HfAg5 in P4/mmm, +2% biaxial strain in the (001) plane, other dimensions held
functional: r2SCAN
avg. NN distance r<sub>NN</sub>: 2.941 Å
shortest Ag–X distance (X in the first shell): 2.918 Å
longest Ag–neighbour distance in the first coordination sphere: 3.025 Å

WPtCu in P-6m2, using the NbPtCu cell parameters
functional: r2SCAN
avg. NN distance r<sub>NN</sub>: 2.580 Å
avg. NN distance at the W site (14 neighbors): 2.835 Å

wurtzite GaP in P63mc, +1.5% biaxial strain in the (10-10) plane, other dimensions held
functional: r2SCAN
avg. NN distance r<sub>NN</sub>: 2.373 Å
shortest Ga–X distance (X in the first shell): 2.373 Å
longest Ga–neighbour distance in the first coordination sphere: 2.400 Å

CoP<sub>2</sub>O<sub>6</sub> (cobalt metaphosphate) in P-31m, using the CoAs<sub>2</sub>O<sub>6</sub> cell parameters
functional: r2SCAN
avg. NN distance r<sub>NN</sub>: 1.820 Å
avg. NN distance at the P site (6 neighbors): 1.769 Å

Ti<sub>3</sub>S<sub>2</sub>Se<sub>4</sub> in P3m1, using the Zr<sub>3</sub>S<sub>2</sub>Se<sub>4</sub> cell parameters
functional: r2SCAN+D3(BJ)
avg. NN distance r<sub>NN</sub>: 2.552 Å
avg. NN distance at the Ti site (6 neighbors): 2.569 Å

Ti<sub>2</sub>S<sub>2</sub>SeTe in P3m1, using the Zr<sub>2</sub>S<sub>2</sub>SeTe cell parameters
functional: r2SCAN+rVV10
avg. NN distance r<sub>NN</sub>: 2.578 Å
avg. NN distance at the Ti site (6 neighbors): 2.601 Å

GaAl3BP5 in R3m, +2% biaxial strain in the (0001) plane, other dimensions held
functional: r2SCAN
avg. NN distance r<sub>NN</sub>: 2.273 Å
shortest P–X distance (X in the first shell): 1.962 Å
longest P–neighbour distance in the first coordination sphere: 2.386 Å

1T-titanium diselenide, uniaxially strained by +3.6% along [11-20], zero transverse strain
functional: r2SCAN+D3(BJ)
avg. NN distance r<sub>NN</sub>: 2.542 Å
shortest Ti–X distance (X in the first shell): 2.542 Å
longest Ti–neighbour distance in the first coordination sphere: 2.571 Å

Sr<sub>2</sub>BeAs<sub>2</sub> in Cmc2<sub>1</sub>, using the Sr<sub>2</sub>BeP<sub>2</sub> cell parameters
functional: r2SCAN
avg. NN distance r<sub>NN</sub>: 2.558 Å
avg. 1NN shell distance (As site): 2.260 Å

Sn2S2SeTe in P3m1, +1% uniaxial strain along [1-100], other dimensions held
functional: r2SCAN+D3(BJ)
avg. NN distance r<sub>NN</sub>: 2.678 Å
shortest Sn–X distance (X in the first shell): 2.615 Å
longest Sn–neighbour distance in the first coordination sphere: 2.895 Å

Nb3V2Cr in Cmmm, +3.6% biaxial strain in the (001) plane, other dimensions held
functional: r2SCAN
avg. NN distance r<sub>NN</sub>: 2.721 Å
shortest Nb–X distance (X in the first shell): 2.719 Å
longest Nb–neighbour distance in the first coordination sphere: 3.357 Å

MgNiTh<sub>2</sub>N<sub>4</sub> in Pmm2, [001]–[100] shear strain: +1.5%
functional: r2SCAN
avg. NN distance r<sub>NN</sub>: 2.184 Å
shortest Th–X distance (X in the first shell): 2.282 Å
longest Th–neighbour distance in the first coordination sphere: 2.782 Å